DFT results

Crystal	Symmetry	Case	Functional	Result
AuCuSn2 intermetallic	P-3m1	(11-20) facet, t_film = 6.5 Å	PBE	work function Φ 4.3 eV
GeSi13	Cm	neutral Ge-on-Si antisite (Ge_{Si}) (site 4 of 13), in the silicon-rich limit, using a cell of 42 atoms	PBEsol	E_f 0.0 eV